Computed values

C8H21NO4Se in P-1, triclinic by rVV10 (remark: doubtful) → hole mass (harmonic mean over directions) 3.636 m_e
FeNiAl2 in P4/mmm, tetragonal by SevenNet-0 (machine-learned potential) → elastic constant C44 104.7 GPa, Poisson's ratio (Hill average) 0.348, longitudinal speed of sound in a polycrystal 7.343 km/s, transverse speed of sound in a polycrystal 3.546 km/s, elastic Debye temperature 520.4 K
CdZn3S3Se in P3m1 by GGA-PBEsol → mean electron effective mass 0.13 m_e
FeI3 in P-31m by HSE06 → net magnetic moment 1.25 μB/atom
MgHgSe2 in P-4m2, tetragonal by r²SCAN → elastic constant C33 58.46 GPa, elastic constant C44 23.16 GPa, Poisson's ratio (Hill average) 0.359, longitudinal speed of sound in a polycrystal 3.522 km/s, transverse speed of sound in a polycrystal 1.653 km/s, elastic Debye temperature 182.7 K
BaSrCu2S2F2 in P4mm, tetragonal by r²SCAN → hole mass (harmonic mean over directions) 1.044 m_e, shear modulus (Hill average) 34.00 GPa, Young's modulus (Hill average) 88.04 GPa, elastic constant C11 128.9 GPa, elastic constant C12 34.47 GPa
Mg2Ni3Si Laves phase, [0001] axis strained by -3%, remaining dimensions unchanged by r²SCAN → mean distance to the nearest neighbour 2.393 Å, shortest distance from Ni to its first shell of neighbours 2.276 Å, longest distance from Ni to its first shell of neighbours 2.813 Å
Mn5B2Ga in I4/mcm, tetragonal by SevenNet-0 (machine-learned potential) → elastic constant C44 54.77 GPa, Poisson's ratio (Hill average) 0.359, longitudinal speed of sound in a polycrystal 5.828 km/s, transverse speed of sound in a polycrystal 2.736 km/s, elastic Debye temperature 418.7 K